Computed values

| compound | case | method | remark | result |
|---|---|---|---|---|
| fcc Ir symmetric tilt Σ5 (310)/[001] GB with Pd solute | 0.94 nm² per solute atom | RPBE | only its sign in r2SCAN was checked against measurements | Δ(2γ_int) per solute atom in the Rice-Wang model, solute in the as-cleaved position (negative = embrittling) -0.25 eV |
| monoclinic-phase HfO2 (-111), bare prior to replacing O with 2 F (5.3 per square nanometre) | recoil ejection of HfF4 from the surface, kick along the outward surface normal applied to HfF4 as a unit, bridging ligands included, 3 Hf-O, 1 Hf-F and 4 F-Hf surface bonds, Hf 1.86 Å beneath the topmost atom, 1.31 nm² supercell, T = 0 K | r²SCAN | - | mean partial charge from Bader analysis on the fluorine attached to it before momentum transfer -0.79 e; mean partial charge from Bader analysis on the hafnium attached to it before momentum transfer 2.67 e; mean partial charge from Bader analysis on the oxygen attached to it before momentum transfer -1.28 e |